{"compound": "CrPt2Ni", "space_group": "I-4m2", "method": "PBEsol+DMFT", "largest long-lived d-shell local moment in the paramagnetic state [μB]": 2.481, "max. d-shell μ_inst [μB]": 3.068}
{"compound": "MnPd2In", "space_group": "Fm-3m", "system": "+3% biaxial strain in the (001) plane, other dimensions held", "method": "PBEsol+DMFT", "largest long-lived d-shell local moment in the paramagnetic state [μB]": 4.043, "max. d-shell μ_inst [μB]": 4.117}
{"compound": "ordered CrS1.5Se0.5", "space_group": "P3m1", "system": "biaxially strained by -0.5% in the (0001) plane", "method": "PBEsol+DMFT", "largest long-lived d-shell local moment in the paramagnetic state [μB]": 0.076, "max. d-shell μ_inst [μB]": 1.945}
{"compound": "Cr2SbTe6", "space_group": "P-31m", "method": "PBEsol+DMFT", "largest long-lived d-shell local moment in the paramagnetic state [μB]": 3.086, "max. d-shell μ_inst [μB]": 3.365}
{"compound": "MnFe3Co3Pt", "space_group": "Pmm2", "system": "+1.6% biaxial strain in the (010) plane", "method": "PBEsol+DMFT", "largest long-lived d-shell local moment in the paramagnetic state [μB]": 3.368, "max. d-shell μ_inst [μB]": 3.578}
{"compound": "CrTiSiC3", "space_group": "P3m1", "system": "fixed WTiSiC3 cell", "method": "PBEsol+DMFT", "largest long-lived d-shell local moment in the paramagnetic state [μB]": 1.484, "max. d-shell μ_inst [μB]": 2.306}
{"compound": "SnMnO4", "space_group": "P21/c", "method": "PBEsol+DMFT", "largest long-lived d-shell local moment in the paramagnetic state [μB]": 2.980, "max. d-shell μ_inst [μB]": 3.176}
{"compound": "Mn3PtPd2", "space_group": "P4/mmm", "method": "PBEsol+DMFT", "remark": "not the ground state", "largest long-lived d-shell local moment in the paramagnetic state [μB]": 3.939, "max. d-shell μ_inst [μB]": 4.033}
{"compound": "CoNi4Ag3", "space_group": "P4mm", "system": "biaxially strained by +1.5% in the (100) plane", "method": "PBEsol+DMFT", "largest long-lived d-shell local moment in the paramagnetic state [μB]": 1.580, "max. d-shell μ_inst [μB]": 1.838}
{"compound": "Ba2Ru2O7", "space_group": "Fd-3m", "system": "fixed Ca2Ru2O7 cell", "method": "PBEsol+DMFT", "largest long-lived d-shell local moment in the paramagnetic state [μB]": 0.489, "max. d-shell μ_inst [μB]": 1.730, "effective mass enhancement": 1.276}
{"compound": "VZn3", "space_group": "P63/mmc", "method": "PBEsol+DMFT", "largest long-lived d-shell local moment in the paramagnetic state [μB]": 2.585, "max. d-shell μ_inst [μB]": 3.133}
{"compound": "ordered NiTe0.5Se1.5", "space_group": "Pm", "method": "PBEsol+DMFT", "largest long-lived d-shell local moment in the paramagnetic state [μB]": 0.090, "max. d-shell μ_inst [μB]": 1.067, "effective mass enhancement": 1.160}
{"compound": "Ni2Ru", "space_group": "P2/m", "method": "PBEsol+DMFT", "largest long-lived d-shell local moment in the paramagnetic state [μB]": 0.266, "max. d-shell μ_inst [μB]": 1.573, "effective mass enhancement": 1.624}
{"compound": "Ta5Cr3", "space_group": "P4/mmm", "method": "PBEsol+DMFT", "largest long-lived d-shell local moment in the paramagnetic state [μB]": 0.324, "max. d-shell μ_inst [μB]": 1.888, "effective mass enhancement": 1.196}
{"compound": "BaCo2Ge", "space_group": "P6_3/mmc", "system": "6 GPa", "method": "PBEsol+DMFT", "largest long-lived d-shell local moment in the paramagnetic state [μB]": 0.413, "max. d-shell μ_inst [μB]": 1.395, "effective mass enhancement": 1.660}
{"compound": "W2Au10Zn3Pd", "space_group": "Amm2", "system": "biaxially strained by -1% in the (001) plane", "method": "PBEsol+DMFT", "largest long-lived d-shell local moment in the paramagnetic state [μB]": 0.011, "max. d-shell μ_inst [μB]": 0.663, "effective mass enhancement": 1.002}